DFT results

GGA-PBEsol gives the (010) face of ZrTi₂SiO₈ (space group Cmmm, #65) (film thickness 9.7 Å) an electron affinity χ of 5.59 eV.
HSE06+D3(BJ) predicts that a 2D sheet of ZrS₂Br₂ (space group P1̄, #2) (4 ML) has an electron affinity χ of 4.36 eV.
HSE12 gives the (110) face of Fr₂Te₃ (space group Cmc2₁, #36) (film thickness 13.9 Å) an electron affinity χ of 2.69 eV.
HSE gives the (100) surface of CdSnO3 (space group Pnma) (8.4 Å film) an electron affinity χ of 4.87 eV.
r2SCAN+D3(BJ) gives a 2D sheet of CaMgP₂Se₆ (space group R3, #146) (4 ML) an electron affinity χ of 4.01 eV.
DFT-LDA gives a sheet of Pt4S5Te3 (space group Pm) (1 layer) (remark: doubtful) an electron affinity χ of 4.60 eV.
As measured, CuSbS2 (Pnma) has an electron affinity of 3.43 eV (XPS). HSE predicts that the (110) face of copper antimony disulfide (CuSbS₂) (space group C2/c, #15) (film thickness 14.7 Å) (remark: doubtful: this k-mesh is coarse for a metal) has an electron affinity χ of 4.33 eV.
r2SCAN+SOC gives the (112̄0) face of Li₂BaCaP₂ (space group P3̄m1, #164) (film thickness 4.4 Å) an electron affinity χ of 2.07 eV.
optB88-vdW predicts that the (110) surface of Sr5N2S2 (space group C2/m) (13.4 Å film) has an electron affinity χ of 2.69 eV.
HSE gives As_P in a sheet of NaAlP₂Se₆ (7.14% As doping) an electron affinity χ of 3.79 eV.
optB88-vdW gives the (110) face of CdHgS₂ (space group I4̄2d, #122) (film thickness 6.2 Å) an electron affinity χ of 4.47 eV.
optB88-vdW predicts that the (010) face of CdZn₄Se₂Te₃ (space group Cm, #8) (film thickness 6.3 Å) has an electron affinity χ of 3.94 eV.
GGA-PBEsol predicts that the (110) face of NaCNS (space group Pnma, #62) (film thickness 9.6 Å) has an electron affinity χ of 1.95 eV.
r2SCAN+SOC gives the (010) face of PbSnS₂ (space group C2/m, #12) (film thickness 8.2 Å) (remark: doubtful: the cells may differ in a second way, such as a distortion that only some of them made, so their differences needn't come from the stated change) an electron affinity χ of 3.63 eV.
HSE gives the (100) face of ThAsS (space group P4/nmm, #129) (film thickness 7.9 Å) an electron affinity χ of 3.87 eV.
r2SCAN+rVV10 gives a 2D sheet of PbClI (space group P3m1, #156) (layer count 1) (remark: doubtful) an electron affinity χ of 3.63 eV.
r²SCAN predicts that the (010) face of Ag₂GeSiS₄ (space group Pmn2₁, #31) (film thickness 12.8 Å) has an electron affinity χ of 3.64 eV.
HSE gives the (010) face of Ag₂GeS₃ (space group Imm2, #44) (film thickness 11.6 Å) an electron affinity χ of 4.59 eV.
HSE12 predicts that a 2D sheet of InGaSe₂ (space group C2/m, #12) (2 ML) has an electron affinity χ of 3.89 eV.
r²SCAN gives the (010) face of Tl₄InI₅ (space group Immm, #71) (film thickness 10.3 Å) an electron affinity χ of 2.82 eV.
AM05 gives the (112̄0) face of KCdBiCl₆ (space group P312, #149) (film thickness 3.5 Å) an electron affinity χ of 4.09 eV.
mBEEF gives the (010) face of Cu₂SiS₂Se (space group Imm2, #44) (film thickness 5.5 Å) an electron affinity χ of 4.05 eV.
HISS gives the (112̄0) face of BeZn₄S₅ (space group R3m, #160) (film thickness 3.7 Å) an electron affinity χ of 2.64 eV.
HSE gives V_Te× (site 5 of 5) in a sheet of Sb₄STe₅ (20-atom supercell) (remark: doubtful) an electron affinity χ of 4.38 eV.
r2SCAN+D3(BJ) predicts that the (100) face of Hg₃Zn₂Te₅ (space group C2, #5) (film thickness 15.0 Å) has an electron affinity χ of 4.26 eV.
HSE06@PBE gives the (001) face of SiGe (space group C2/m, #12) (20.1 Å thick hydrogen-passivated film) (remark: doubtful: the cell's symmetry or starting geometry may have kept it from a lower structure) an electron affinity χ of 3.46 eV.
GGA-PBEsol predicts that the (010) face of In₄AlP₂As₃ (space group Cm, #8) (film thickness 8.4 Å) has an electron affinity χ of 3.99 eV.
BLYP predicts that the (100) face of MgCd₂SSe₂ (space group Immm, #71) (film thickness 7.8 Å) has an electron affinity χ of 4.36 eV.
PBEsol+SOC gives the (100) face of RbGdTe₄ (space group P4/nbm, #125) (film thickness 10.1 Å) an electron affinity χ of 4.05 eV.
GGA-PBEsol gives the (112̄0) face of Al₄P₂AsSb (space group P3m1, #156) (film thickness 10.0 Å) an electron affinity χ of 4.02 eV.
r2SCAN+rVV10 gives the (101̄0) face of InGa₃Al₂N₆ (space group P31m, #157) (film thickness 9.6 Å) an electron affinity χ of 3.90 eV.
r²SCAN gives the (001) face of barium bismuth oxyborate (BaBiBO₄) (space group C2/m, #12) (film thickness 12.8 Å) an electron affinity χ of 1.55 eV.